DFT results

At the DFT (r2SCAN) level, orthorhombic Al2GaNi5 (space group Cmmm, #65) shows an unscreened intraband plasma energy of 3.98 eV, a lowest unscreened intraband plasma energy over electric-field directions of 3.61 eV, a lowest plasmon frequency of 18.63 eV, a quasi-static Q_LSPR (−ε1/ε2) at 633 nm of 0.54, a total solar absorptance of an opaque surface of 39 % and a luminous transmittance of a 10 nm thick film of 29 %. At the DFT (r2SCAN) level, rhombohedral Zr3C (space group R-3m, #166) shows an unscreened intraband plasma energy of 3.53 eV, a lowest plasmon frequency of 8.70 eV, a total solar absorptance of an opaque surface of 47 %, a luminous transmittance of a 10 nm thick film of 39 %, a spectral width of the indefinite-permittivity range of 0.00 eV and a mean interband ε″ (800–2500 nm) of 35. At the DFT (r2SCAN) level, tetragonal PtIr9V2 (space group P4/mmm, #123) shows an unscreened intraband plasma energy of 5.17 eV, a lowest unscreened intraband plasma energy over electric-field directions of 3.85 eV, a quasi-static Q_LSPR (−ε1/ε2) at 633 nm of 0.34, a total solar absorptance of an opaque surface of 26 %, a luminous transmittance of a 10 nm thick film of 8 % and a spectral width of the indefinite-permittivity range of 0.00 eV. According to DFT (r2SCAN), tetragonal Ga8Ni4Sc (space group I4/mmm, #139) has an unscreened intraband plasma energy of 4.57 eV, a lowest unscreened intraband plasma energy over electric-field directions of 4.18 eV, a lowest plasmon frequency of 15.36 eV, a total solar absorptance of an opaque surface of 41 %, a luminous transmittance of a 10 nm thick film of 21 % and a spectral width of the indefinite-permittivity range of 0.00 eV. At the DFT (r2SCAN) level, Nb5Cu4Si4 (space group I4/m) shows an unscreened intraband plasma energy of 2.53 eV, a lowest unscreened intraband plasma energy over electric-field directions of 2.38 eV, a lowest plasmon frequency of 19.61 eV, a total solar absorptance of an opaque surface of 45 %, a luminous transmittance of a 10 nm thick film of 23 % and a spectral width of the indefinite-permittivity range of 0.00 eV. At the r²SCAN+rVV10 level, orthorhombic AlCu2BaSe4 (space group I222, #23) shows an unscreened intraband plasma energy of 1.71 eV, a lowest unscreened intraband plasma energy over electric-field directions of 1.51 eV, a lowest plasmon frequency of 14.00 eV, a total solar absorptance of an opaque surface of 78 %, a luminous transmittance of a 10 nm thick film of 84 % and a spectral width of the indefinite-permittivity range of 0.03 eV. According to DFT (r2SCAN), Co3As (space group Cmcm) has an unscreened intraband plasma energy of 4.68 eV, a lowest unscreened intraband plasma energy over electric-field directions of 3.49 eV, a lowest plasmon frequency of 18.54 eV, a quasi-static Q_LSPR (−ε1/ε2) at 633 nm of 0.32, a total solar absorptance of an opaque surface of 36 % and a luminous transmittance of a 10 nm thick film of 21 %. At the r²SCAN+rVV10 level, tetragonal PtLa3Te2 (space group I4/mmm, #139) shows an unscreened intraband plasma energy of 2.38 eV, a lowest unscreened intraband plasma energy over electric-field directions of 1.37 eV, a lowest plasmon frequency of 11.27 eV, a total solar absorptance of an opaque surface of 66 %, a luminous transmittance of a 10 nm thick film of 67 % and a spectral width of the indefinite-permittivity range of 0.00 eV. At the DFT (r2SCAN) level, tetragonal Zn4ZrCa3 (space group P4/mmm, #123) shows an unscreened intraband plasma energy of 4.10 eV, a lowest unscreened intraband plasma energy over electric-field directions of 2.31 eV, a lowest plasmon frequency of 12.43 eV, a quasi-static Q_LSPR (−ε1/ε2) at 633 nm of 0.45, a total solar absorptance of an opaque surface of 39 % and a luminous transmittance of a 10 nm thick film of 38 %. At the DFT (r2SCAN) level, LaMgRhGe2 (space group I-4m2) shows an unscreened intraband plasma energy of 3.33 eV, a lowest unscreened intraband plasma energy over electric-field directions of 3.17 eV, a lowest plasmon frequency of 14.85 eV, a total solar absorptance of an opaque surface of 49 %, a luminous transmittance of a 10 nm thick film of 28 % and a spectral width of the indefinite-permittivity range of 0.00 eV. According to DFT (r2SCAN), tetragonal Al4AgSr2Si3 (space group P-4m2, #115) has an unscreened intraband plasma energy of 4.26 eV, a lowest unscreened intraband plasma energy over electric-field directions of 1.33 eV, a lowest plasmon frequency of 13.48 eV, a total solar absorptance of an opaque surface of 40 %, a luminous transmittance of a 10 nm thick film of 21 % and a spectral width of the indefinite-permittivity range of 0.63 eV. At the DFT (r2SCAN) level, rhombohedral Ti4InS8 (space group R-3m, #166) shows an unscreened intraband plasma energy of 1.96 eV, a lowest unscreened intraband plasma energy over electric-field directions of 0.98 eV, a lowest plasmon frequency of 7.44 eV, a total solar absorptance of an opaque surface of 63 %, a luminous transmittance of a 10 nm thick film of 44 % and a spectral width of the indefinite-permittivity range of 0.05 eV.